First-principles data

Compound	Space group	System	Functional	Remark	Result	experiment
W₃TaSi₂C₆	P3m1	-	r2SCAN	-	ρ 9.775 g/cm3; avg. NN distance rNN 1.972 Å; a-axis length 3.156 Å; unit-cell edge length c 16.95 Å; mean distance between the tantalum site and the 4 closest atoms 2.067 Å	-
Cd6S4SeTe	P3m1	-	r2SCAN	-	ρ 5.087 g/cm3; avg. NN distance rNN 2.576 Å; a-axis length 4.264 Å; unit-cell edge length c 20.93 Å; mean distance between the cadmium site and the 4 closest atoms 2.616 Å	-
In3NbO4	Imm2	-	r2SCAN	-	ρ 5.511 g/cm3; avg. NN distance rNN 2.040 Å; a-axis length 6.257 Å; lattice constant b 7.836 Å; unit-cell edge length c 6.161 Å; average first-shell bond length around the In site 2.415 Å	-
Na₂YSbTe₄	P2/m	-	r2SCAN	-	ρ 4.999 g/cm3; avg. NN distance rNN 3.128 Å; a-axis length 7.697 Å; lattice constant b 4.417 Å; unit-cell edge length c 7.915 Å; β (conventional cell) 108.7 deg	-
SnCl₃	C2/m	at 4 GPa	r²SCAN+D3(BJ)	doubtful: the cells may differ in a second way, such as a distortion that only some of them made, so their differences needn't come from the stated change	ρ 3.764 g/cm3; avg. NN distance rNN 2.339 Å; minimum first-shell coordination distance d_min of Cl 2.312 Å; maximum first-shell Cl–neighbour separation r_max 2.420 Å; (V − V0)/V0 -27.66 %	-
YNbO₄	P2/c	-	r2SCAN	-	ρ 5.566 g/cm3; avg. NN distance rNN 1.969 Å; a-axis length 5.107 Å; lattice constant b 5.432 Å; unit-cell edge length c 5.314 Å; β (conventional cell) 95.65 deg	YNbO4 (C2/c): density = 5.52 g/cm³
InPdCu₂Sn₈	I4/mmm	-	r2SCAN	-	ρ 7.383 g/cm3; avg. NN distance rNN 2.838 Å; a-axis length 6.647 Å; unit-cell edge length c 13.22 Å; mean distance between the palladium site and the 8 closest atoms 2.835 Å	-
KGaO₂	Pna2₁	-	r2SCAN	-	ρ 3.822 g/cm3; avg. NN distance rNN 2.041 Å; a-axis length 5.526 Å; lattice constant b 8.072 Å; unit-cell edge length c 5.488 Å; mean distance between the gallium site and the 4 closest atoms 1.846 Å	KGaO2 (Pbca): density = 3.78 g/cm³
PbLaAuSeTe₂	Cmcm	-	HSE06	-	ρ 8.175 g/cm3; avg. NN distance rNN 2.871 Å; a-axis length 4.380 Å; lattice constant b 14.74 Å; unit-cell edge length c 11.04 Å; mean distance between the gold site and the 4 closest atoms 2.742 Å	-
ordered Ta₀.₂₅Nb₀.₇₅S₂	C2/m	-	r²SCAN+D3(BJ)	-	ρ 5.131 g/cm3; avg. NN distance rNN 2.465 Å; a-axis length 11.68 Å; lattice constant b 6.740 Å; unit-cell edge length c 8.293 Å; β (conventional cell) 134.7 deg	-
Ba3As2O8	R-3m	-	r2SCAN	-	ρ 5.574 g/cm3; avg. NN distance rNN 1.914 Å; a-axis length 5.783 Å; unit-cell edge length c 21.29 Å; mean distance between the arsenic site and the 4 closest atoms 1.695 Å	density = 5.6 g/cm³ (trigonal), a = 5.774, c = 21.204 Å (trigonal)
MgPt₂In	I4/mmm	-	r2SCAN	-	ρ 13.33 g/cm3; avg. NN distance rNN 2.816 Å; a-axis length 4.181 Å; unit-cell edge length c 7.545 Å; mean distance between the indium site and the 12 closest atoms 2.863 Å	-
Cu3Si	Pm-3m	-	r2SCAN	-	ρ 7.808 g/cm3; avg. NN distance rNN 2.543 Å; a-axis length 3.596 Å; mean distance between the copper site and the 12 closest atoms 2.543 Å	-
Fr₂MoOI₅	I4mm	-	HSE06	not the ground state	ρ 4.825 g/cm3; avg. NN distance rNN 2.865 Å; a-axis length 8.356 Å; unit-cell edge length c 11.76 Å; average first-shell bond length around the I site 2.828 Å	-
ordered Hg₀.₂₅Mg₀.₇₅Te	Amm2	-	HSE06	-	ρ 4.766 g/cm3; avg. NN distance rNN 2.803 Å; a-axis length 4.603 Å; lattice constant b 9.176 Å; unit-cell edge length c 12.93 Å; mean distance between the magnesium site and the 4 closest atoms 2.799 Å	-
Sb₃As	R3̄m	-	r2SCAN	-	ρ 6.083 g/cm3; avg. NN distance rNN 2.713 Å; a-axis length 8.371 Å; mean distance between the arsenic site and the 3 closest atoms 2.713 Å	-